First-principles data

At the ωB97M-V/SMD//B3LYP-D4 with no outer waters and a literature proton hydration energy level, the aqueous half-reaction [Mn(NH3)(H2O)5]³⁺ + H2O + e⁻ ⇌ [Mn(NH3)(H2O)6]²⁺ (remark: this method missed its lab check; the method's mean absolute error on like measurements is 0.49 V) shows a standard half-cell reduction potential versus SHE of 1.97 V.
At the rev-vdW-DF2//r2SCAN+rVV10 level, the reaction O-H* + SiH2I2 → O-SiHI2* + H2 (first ligand exchange) on amorphous SiO<sub>2</sub> with 4.1 × 10¹⁴ OH groups/cm² (1.45 nm² cell) (remark: r2SCAN+rVV10 missed its lab check on barriers; a lower path may exist; one patch of a glass that a learned potential made) shows an intrinsic activation energy (adsorbed state to transition state) of 1.33 eV, a transition state energy E<sub>TS</sub> referenced to the non-interacting reactants of 0.59 eV, an E<sub>a</sub>,rev (from adsorbed products) of 1.85 eV and an overall energy barrier including desorption (largest rise from any state to a subsequent one) of 1.33 eV.
At the r2SCAN+rVV10 level, polar orthorhombic (Pca21) HfO2 with Sc on 18.8% of the cation sites and compensating vacancies on 4.69% of the O sites (stress-free, one quasi-random Hf26Sc6O61 cell, uniform polarization reversal with the polar and spacer layers swapping roles) (remark: this method missed its lab check; the polar phase is strongly distorted; a more distorted form of the stress-free polar phase is lower; real films switch at far lower fields) shows an intrinsic coercive field from the maximum slope of the switching path, forward of 8.6 MV/cm and an intrinsic coercive field for backward switching, from the steepest slope of the energy path of 1.6 MV/cm.
At the r2SCAN+rVV10 on rescaled rev-vdW-DF2 geometries level, Ge_Co in CoSi(100) (Co/Si-terminated, site depth 0.9 Å) (Ge relaxes off the site) (remark: the same calculation in rev-vdW-DF2 missed its lab check on pure metals; the slab may have a lower magnetic state) shows a ΔE<sub>seg</sub> (this site minus the equivalent site at 4.3 Å depth) of -3.06 eV.
According to HSE06-D3//r2SCAN+rVV10, CO adsorbed on fluorinated monoclinic HfO2(001), with 7.6 bridging F per nm² (coverage 0.95 per nm², intact) (remark: not checked against measurements; one of several forms of this termination; the surface is metastable, as it has a lower form) has an adsorption energy (negative if bound) of -0.58 eV.
At the LDA level, Zn/Ta co-doped rocksalt AlN with 25% Zn and 12.5% Ta on the cation sites (stress-free, one quasi-random Al30Zn12Ta6N48 cell) (remark: the same calculation in r2SCAN+rVV10 missed its lab check) shows an energy above the wurtzite phase of 232.0 meV per formula unit.
At the HSE06 (partly with r2SCAN force constants) + T-matrix and Boltzmann transport level, an Ag atom occupying a Ga lattice site in cubic GaAs (charge -2, no free-carrier scattering, 1e20 defects/cm³, 300 K, relaxation-time approximation) (remark: the same calculation in r2SCAN missed its lab check on dopants that give free carriers; the defect's scattering is probably a little low) shows a cut-off frequency below which phonon modes account for 50% of the lattice heat conduction of 1.5 THz and a phonon mean-free-path threshold below which 50% of heat conduction occurs of 140 nm.
At the HSE06 (partly with r2SCAN force constants) + T-matrix and Boltzmann transport level, a S atom occupying an O lattice site in wurtzite ZnO (neutral, 1e20 defects/cm³, averaged over directions) (remark: the same calculation in r2SCAN missed its lab check) shows a phononic thermal conductivity k<sub>ph</sub> at 200 K of 70.3 W/m-K, a phononic thermal conductivity k<sub>ph</sub> at 400 K of 31.7 W/m-K and a phononic thermal conductivity k<sub>ph</sub> at 600 K of 19.8 W/m-K.